Computed values

the reaction CH3F* → CH3* + F* on Al-terminated D023-ZrAl3(110) / rev-vdW-DF2 / carbon-fluorine distance in the activated complex (bond being broken) 1.85 Å / magnitude of the imaginary frequency at the transition state in the rigid-slab approximation 509 1/cm / q_Bader(ads) at the TS -0.46 e / ZPE correction to the forward barrier -0.10 eV